First-principles data

Calculations on the reaction RhCp(CO)2(g) + 29/2 O3(g) → Rh(s) + 7 CO2(g) + 29/2 O2(g) + 5/2 H2O(g) with CCSD(T) with measured sublimation enthalpies yield a reaction enthalpy at 298 K of -55.58 eV.

With ωB97M(2) with measured sublimation enthalpies and rev-vdW-DF2's formation energy of the solid, we obtain for the reaction NiCp(NO)(g) + 6/5 SiH3Cl(g) → NiSi(s) + 4/5 CpH(g) + 1/5 SiCl2(g) + CO(g) + 4/5 HCl(g) + NH3(g) (remark: the same calculation in ωB97M-V missed its lab check) a reaction enthalpy at 298 K of -1.91 eV.

With ωB97M-V with measured sublimation enthalpies and rev-vdW-DF2's formation energy of the solid, we obtain for the reaction 5 TiCpCl3(g) + 31/2 Si2H6(g) → Ti5Si3(s) + 5 cyclo[CH(SiH3)CHCHCHCH](g) + 15/2 SiCl2(g) + 8 H2(g) + 31/2 SiH4(g) (remark: this method missed its lab check) a reaction enthalpy at 298 K of 8.84 eV.

With ωB97M(2) with measured sublimation enthalpies, we obtain for the reaction Zn(C2H5)2(g) + 1/3 [CuI]3(g) → Cu(s) + Zn(C2H5)I(g) + 1/2 C2H4(g) + 1/2 C2H6(g) (remark: the same calculation in ωB97M-V missed its lab check) a reaction enthalpy at 298 K of -0.66 eV.

Calculations on the reaction Ti(CH3)2Cp2(g) + 16 H2(g) → Ti(s) + 12 CH4(g) with ωB97M-V with measured sublimation enthalpies (remark: this method missed its lab check) yield a reaction enthalpy at 298 K of -10.87 eV.

Calculations on the reaction MoCl5(g) + 13/6 SiH3CH3(g) → MoSi2(s) + 1/6 SiCl3CH3(g) + 2 CH4(g) + 9/2 HCl(g) with CCSD(T) with measured sublimation enthalpies and rev-vdW-DF2's formation energy of the solid yield a reaction enthalpy at 298 K of -3.82 eV.

Calculations on the reaction MoOF4(g) + 3/16 chd(g) → Mo(s) + 1/8 CF4(g) + CF2O(g) + 3/2 HF(g) (chd: 1,3-cyclohexadiene) with ωB97M-V with measured sublimation enthalpies (remark: this method missed its lab check) yield a reaction enthalpy at 298 K of 1.29 eV.

With ωB97M-V with measured sublimation enthalpies and rev-vdW-DF2's formation energy of the solid, we obtain for the reaction Cu(hfac)2(g) + 2 Al(C2H5)3(g) → CuAl2(s) + 3/2 CF3CHCHC(CF3)O(g) + 6 C2H4(g) + 5/2 CO(g) + H2(g) + 3 HF(g) (hfac: hexafluoroacetylacetonate) (remark: this method missed its lab check) a reaction enthalpy at 298 K of 4.44 eV.

With CCSD(T) with measured sublimation enthalpies and rev-vdW-DF2's formation energy of the solid, we obtain for the reaction TiCpCl3(g) + 7/6 Si3H8(g) → TiSi2(s) + 3/2 SiCl2(g) + 5/2 C2H2(g) + 14/3 H2(g) a reaction enthalpy at 298 K of 6.55 eV.

With CCSD(T) with measured sublimation enthalpies and rev-vdW-DF2's formation energy of the solid, we obtain for the reaction 2 Ni(CH2CHCH2)Cp(g) + 2 SiH3Cl(g) → Ni2Si(s) + 2 CpH(g) + 2 CH3CHCH2(g) + SiCl2(g) + H2(g) a reaction enthalpy at 298 K of -1.42 eV.

With CCSD(T) with measured sublimation enthalpies, we obtain for the reaction WF6(g) + 3/2 (CH3)3CNH2(g) → W(s) + 9/8 CH3C(CH2)CH3(g) + 3/2 HCN(g) + 6 HF(g) a reaction enthalpy at 298 K of 5.52 eV.

Calculations on the reaction Ni(CH2CHCH2)Cp(g) + 3 Al(CH3)3(g) → NiAl(s) + Al(CH3)2Cp(g) + Al(CH2CHCH2)(CH3)2(g) + 5 CH3(g) with ωB97M-V with measured sublimation enthalpies and rev-vdW-DF2's formation energy of the solid (remark: this method missed its lab check) yield a reaction enthalpy at 298 K of 6.00 eV.